DFT results

Crystal & Space group & Case & Theory & N(E) within ~0.4 eV of E$_{F}$ [states/eV per atom] \\
\hline
V3TaNb2C6 & P-1 & W substituting for Nb, 1 in 4 & EV93 & 0.441 \\